An H atom (neighbours Ga at 1.60 Å (which has 3 O); nearest O at 2.73 and 2.73 Å) at an O vacancy holding one H (charge 0; as H on metal; the missing O was bonded to 3 Ga; nearest metals Ga at 1.7 Å, Ga at 1.9 Å, Ga at 2.3 Å, Zn at 3.4 Å and Zn at 3.7 Å) in amorphous Ga-Zn oxide (Ga:Zn = 1:2) was studied in r²SCAN (remark: a learned potential made the glass; it may ionize in a larger cell; this form is never the stable one in HSE06), where its s-orbital spin population in the atom's PAW sphere equals 0.024 electrons.